tetragonal ordered ZnSn0.5Si0.5P2 in I-4, Sb_Sn center by DD-RSH-CAM -> E_CBM - E(0/-) 0.18 eV
trigonal Ba3MgO9Ta2 in P-3m1, Fe_Mg center by r²SCAN with HSE06 band edges (remark: further charges may be stable) -> E_CBM - E(0/-) 0.36 eV
Lu2WO6 in P212121, Cl on O's site, site 4a at 0.18 0.64 0.82 by r²SCAN with HSE06 band edges (remark: further charges may be stable) -> donor ionization energy (+/0) 0.95 eV
triclinic MoO12Se3Y2 in P-1, Mo_Y center, Wyckoff position 2i (0.2, 0.18, 0.17) by r²SCAN with HSE06 band edges -> E_CBM - E(-/2-) 0.20 eV
rhombohedral BaH2O10V2Zn3 in R-3m, v_O center, Wyckoff position 18h (0.16, 0.84, 0.56) by DD-RSH-CAM (remark: By its imaginary polar vibration the perfect crystal would distort at 0 K, and these numbers are for the undistorted form) -> E_CBM - E(2+/+) 2.85 eV
triclinic CeHf3O8 in P-1, V_O center, Wyckoff position 2i (0.07, 0.98, 0.62) by r²SCAN with HSE06 band edges (remark: further charges may be stable) -> E_CBM - E(2+/+) 1.09 eV
monoclinic AgGeO5Sb in C2/c, Sb-site vanadium by r²SCAN with HSE06 band edges -> E_CBM - E(0/-) 0.30 eV
hexagonal Bi2O9Si3 in P6_3/m, Bi_i center by r²SCAN with HSE06 band edges (remark: further charges may be stable) -> E_CBM - E(-/2-) 0.35 eV
CaGeO3 perovskite in Pnma, Ge_i center by r²SCAN with HSE06 band edges (remark: further charges may be stable) -> E_CBM - E(2+/0) 0.31 eV
alpha-Al2O3, Ge_Al center by r²SCAN with HSE06 band edges -> E_CBM - E(-/2-) 0.18 eV, E_CBM - E(2-/3-) 0.11 eV
pseudobrookite MgO5Ti2, Nb_Ti center by DD-RSH-CAM (remark: further charges may be stable) -> donor ionization energy (+/0) 0.90 eV
ScOCl in Pmmn, Zr on Sc's site by r²SCAN+rVV10 with HSE06 band edges -> E_CBM - E(-/2-) 0.26 eV
hexagonal GeSb2Te4, V_Sb center by HSE -> E_CBM - E(0/-) 0.59 eV, E_CBM - E(-/2-) 0.59 eV, E_CBM - E(2-/3-) 0.59 eV
monoclinic Li3NbO4 in P2/c, F_O center, 4g (0.26, 0.14, 0.02) by r²SCAN with HSE06 band edges -> donor ionization energy (+/0) 1.27 eV
triclinic K4O4Sn in P-1, Sn-site vanadium by DD-RSH-CAM (remark: further charges may be stable) -> donor ionization energy (+/0) 1.71 eV
SrCu2O4 in I41/a, Cu on Sr's site by r²SCAN with HSE06 band edges (remark: further charges may be stable) -> E_CBM - E(0/-) 0.43 eV
phenacite-type Ge3N4, N_i center by r²SCAN with HSE06 band edges (remark: further charges may be stable) -> E_CBM - E(-/3-) 0.69 eV
Wadsley–Roth Nb9O25P in I-4, Mo_Nb center, 8g (0.11, 0.22, -0.01) by r²SCAN with HSE06 band edges (remark: further charges may be stable; By its imaginary polar vibration the perfect crystal would distort at 0 K, and these numbers are for the undistorted form) -> donor ionization energy (+/0) 0.87 eV
monoclinic ordered TiPtSn0.5Si0.5 in Pm, V_Si center, at (0.25, 0, 0.24), Wyckoff 1a by DD-RSH-CAM -> E_CBM - E(3-/4-) 0.03 eV
tetragonal Ba2MgO7Si2 in P-42_1m, Mg_Ba center by r²SCAN with HSE06 band edges -> E_CBM - E(0/-) 0.29 eV
monoclinic Hf3N2O3 in Cm, V_N center, at (0.82, 0, 0.06), Wyckoff 2a by r²SCAN with HSE06 band edges (remark: further charges may be stable) -> E_CBM - E(0/-) 0.46 eV
orthorhombic HfO2 in Pca2_1, W_Hf center by r²SCAN with HSE06 band edges (remark: further charges may be stable) -> E_CBM - E(0/-) 1.27 eV
monoclinic Ba2LaNbO6 in C2/m, Y_Ba center by r²SCAN with HSE06 band edges (remark: further charges may be stable) -> donor ionization energy (+/0) 0.44 eV
brownmillerite Ba2In2O5, In_i center by r²SCAN with HSE06 band edges (remark: further charges may be stable) -> E_CBM - E(3+/+) 0.48 eV
orthorhombic Ba5N6Si2 in P2_12_12_1, N_Si center, at (0.19, 0.38, 0.15), Wyckoff 4a by r²SCAN with HSE06 band edges -> E_CBM - E(-/3-) 0.29 eV
monoclinic Bi4O12Ti3, Cl_O center, at (0.22, 0.3, 0.19), Wyckoff 2a by r²SCAN with HSE06 band edges (remark: further charges may be stable) -> donor ionization energy (+/0) 0.51 eV
anatase TiO2 in I41/amd, interstitial Ti by r²SCAN with HSE06 band edges (remark: further charges may be stable) -> E_CBM - E(4+/3+) 0.28 eV
SrZr(PO4)2 in P-1, Zr on Sr's site by DD-RSH-CAM (remark: further charges may be stable) -> donor ionization energy (+/0) 1.48 eV
cubic GeHf3O8 in P-43m, Cr_Hf center by r²SCAN with HSE06 band edges -> E_CBM - E(2-/4-) 0.40 eV
ZnInGaO4 in R3m, Ti on Zn's site by DD-RSH-CAM (remark: further charges may be stable; this method failed its lab check on such levels) -> E_CBM - E(2+/+) 0.36 eV
monoclinic IrO9V3 in C2/c, F_O center, frac. coords [0.1, 0.39, 0.91], Wyckoff symbol 8f by HSE (remark: further charges may be stable) -> donor ionization energy (+/0) 1.17 eV
Sr2TaN3 in C2/c, S on N's site, site 8f at 0.17 0.34 0.37 by r²SCAN with HSE06 band edges -> E_CBM - E(-/2-) 0.19 eV